compound & symmetry & system & method & result \\
\hline
YSc2N3 & Immm & at 300 K & r2SCAN meta-GGA & a-axis κ$_{ph}$ within one 100 nm crystallite 9.0 W m-1 K-1; intragrain lattice thermal conductivity along b for a grain size of 100 nm 6.9 W m-1 K-1; lattice contribution to the thermal conductivity along c within one grain of size 100 nm 6.1 W m-1 K-1 \\
MnGeO4 & Cmmm & - & r2SCAN+U & per cent change in a-axis length for a unit-cell volume change of 1 per cent 0.38; percentage b-axis strain at 1% volumetric strain 0.40; percent expansion of the c axis for 1% volume expansion 0.22 \\